First-principles data

Formula  Space group  System  Theory  Result
CaO2  C2/c  (10-1) facet  DFT (r2SCAN)  surface energy γ 0.6 J/m2
Nd2Bi  I4/mmm  -  r2SCAN+rVV10, from the Fermi surface  directionally averaged Drude plasma energy 2.88 eV